Simulation summary

With HSE12s, we obtain for SnPbGe2CSi3 in Pm (remark: doubtful: the cell and its end members may not have kept one structure) an excess enthalpy over a mechanical mixture of Pm SnPbGe3Si3 and Pm SnPbC3Si3 of 112.3 meV/atom.